a CoB(210)/MoO3(100) stack was studied in r2SCAN+rVV10 (remark: this method failed a lab check: work of separation), where its work of separation equals 1.09 J/m².
Within r2SCAN+rVV10, W(110)/ilmenite-structured MgTiO3(10−14) is found to have a spacing of 1.38 Å.
the Cd0.75Mg0.25S0.75Te0.25/Cd0.125Mg0.875S0.0625Se0.9375 heterojunction (substrate: Hg0.3125Mg0.6875Se(001)) was studied in HSE06+SOC, where its electron barrier from the first layer into the second equals 0.688 eV, its hole barrier from the first layer into the second equals 0.617 eV, its calculated first layer's gap equals 1.806 eV and its calculated second layer's gap equals 3.111 eV.
an Au(111)/Zr5Si3(0001) stack was studied in r2SCAN+rVV10, where its work of separation equals 3.86 J/m², its shortest distance across equals 2.45 Å and its contact potential equals 2.26 eV.
Within HSE06+SOC, AlN/Al0.8125Ga0.1875N on Al0.1875Ga0.8125N(0001) (remark: this method failed a lab check: barrier for holes) is found to have a hole barrier from the first layer into the second of -0.058 eV.
Within r2SCAN+rVV10, W(110) on YPO4(100) (zircon structure) is found to have a spacing of 2.14 Å.
Within r2SCAN+rVV10, a Nb3Al2C(110)/ZrS3(001) stack (remark: this method failed a lab check: work of separation) is found to have a work of separation of 2.31 J/m².
a HfW2(110)/Nb2O5(100) stack was studied in r2SCAN+rVV10, where its shortest distance across equals 2.05 Å and its interface dipole equals -0.72 eV.
Within r²SCAN, crystalline ScZrC2/HfO2, with 2 interfacial O atoms per nm² (remark: a learned potential made the glass) is found to have a work function of the parted electrode of 4.230 eV and a unrelaxed work of separation of 3.435 J/m².
Ga0.6Zr0.4O1.46N0.16 on a single-layer WSe2 substrate was studied in r²SCAN (remark: a learned potential made the glass; this method failed its lab check), where its insulator density equals 5.062 g/cm³ and its insulator's optical permittivity equals 4.025.
the TiCoSb(110)/LaYO3(100) heterointerface was studied in r2SCAN+rVV10 with HSE06 band edges, where its valence offset (film less substrate) equals 3.12 eV and its conduction offset (film less substrate) equals -1.84 eV.
Within r2SCAN+rVV10, a CoSi(111)/CaO2H2(0001) stack is found to have a shortest distance across of 2.07 Å and an interface dipole of 4.23 eV.